Compound	Symmetry	Case	Functional	Remark	Result
(010) Cs2RbFe(CN)6 surface	P21/c	terminated by N (out of CN2), with CN (out of CN2), C, Cs, N, C, RbFe, C, N, Cs, C, CN2, CN2 and C beneath, from the bulk band edges	r2SCAN	-	IP 6.68 eV
Ruddlesden-Popper Ba2ZrO4	-	nitrogen incorporated on the oxygen sublattice (N_{O}), site 4c at 0 0.5 0, in the growth that favours it most	r²SCAN with HSE06 band edges	further charges may be stable	defect formation energy E^f for a mid-gap Fermi level 1.34 eV
Sr5Ti2N6	C2/c	Tm on Sr's site, site 8f at 0.16 0.38 0.72	r²SCAN with HSE06 band edges	further charges may be stable; 4f levels left out	(+/0) charge transition level above the VBM 2.22 eV; (+/0) charge transition level below the CBM 0.37 eV
zinc-blende GaAs	F-43m	Sn on Ga's site, in the growth that favours it most	r²SCAN with HSE06 band edges	further charges may be stable	formation energy E_f of the defect with charge +1 for a Fermi level at the top of the valence band -0.39 eV; formation energy E_f of the defect with charge 0 for a Fermi level at the top of the valence band 0.96 eV; formation energy E_f of the defect with charge -1 for a Fermi level at the top of the valence band 3.10 eV
(100) Sr2Zn4InGe3 surface	P-4m2	SrZn2Ge2-terminated, with SrZn2InGe beneath and, on the other side, SrZn2InGe-terminated, with SrZn2Ge2 beneath	r2SCAN	-	mean specific surface energy 0.78 J/m2; mean surface stress (fxx + fyy)/2 (tension positive) 1.5 N/m
PbSe2 (lead diselenide)	Pa-3	(100) surface, Se-terminated, with Pb beneath	r²SCAN+rVV10	-	mean in-plane tensile surface stress 0.6 N/m
AgI3O8	Pnc2	Sm at the Ag position, Wyck. 2b, frac. coords. 0.5 0 0.03	r²SCAN with HSE06 band edges	further charges may be stable	0–0 transition energy for electron capture starting from charge state +1 2.00 eV; reorganisation energy λ for electron capture by a centre of charge +1 1.05 eV; mean phonon energy ħω for electron capture at q = +1 44 meV; lower-bound estimate of the Huang–Rhys parameter S for electron trapping in charge state +1 24.0; classical barrier height Eb for radiationless electron capture at defect charge +1 0.22 eV; emission peak energy for radiative electron capture in charge state +1 0.95 eV
Ga2AlN3	Imm2	magnesium incorporated on the aluminum sublattice (Mg_{Al}), in the growth that favours it most	r²SCAN with HSE06 band edges	further charges may be stable	formation energy E_f of the defect with charge 0 for a Fermi level at the top of the valence band 2.09 eV; formation energy E_f of the defect with charge -1 for a Fermi level at the top of the valence band 2.87 eV
1T-platinum(IV) sulfide	-	fluorine incorporated on the sulfur sublattice (F_{S})	r²SCAN+rVV10 with HSE06 band edges	-	0–0 transition energy for electron capture starting from charge state +1 0.76 eV; reorganisation energy λ for electron capture by a centre of charge +1 0.08 eV; emission peak energy for radiative electron capture in charge state +1 0.68 eV; free-to-bound emission linewidth at 300 K (electron capture in charge state +1) 0.15 eV
(010) TiO(SO4)·H2O surface	P212121	O-terminated, with Ti, O, O, O, OSH2, O, O, OSH2, O, O, O, Ti, O, O, Ti, O, O, O and OSH2 beneath, from the bulk band edges	HSE06	-	IP 9.73 eV
Y(CN2)F	P21/m	O on N's site, site 2e at 0.56 0.25 0.78	r²SCAN with HSE06 band edges	-	photoluminescence linewidth at 300 K for recombination of a valence-band hole with the defect in charge state -1 0.92 eV
(10-10) Ba2Zn2O2TeSe surface	P3m1	terminated by a half layer of Zn2O2, with BaSe beneath, from the bulk band edges	HSE06	-	IP 4.47 eV
SiO2 (silicon dioxide)	P3221	zinc hopping between interstitial positions, α-quartz, doubly positive	HSE06	-	migration barrier along [0 0 1] 0.11 eV
ordered CdGeAs1.5P0.5	C2	antimony incorporated on the germanium sublattice (Sb_{Ge})	DD-RSH-CAM	-	(+/0) charge transition level above the VBM 0.88 eV; (+/0) charge transition level below the CBM 0.00 eV
simmonsite (Na2LiAlF6)	-	(010) surface, F-terminated, with F beneath, from the bulk band edges	HSE06	-	IP 10.90 eV
Nb2Te3O11	P21212	(011) surface, ending in O (out of TeO2) over O, O, Te, O, TeO (out of TeO2) and O	r2SCAN	-	out-of-plane displacement of outer oxygen atoms (positive away from the slab centre) 0.74 angstrom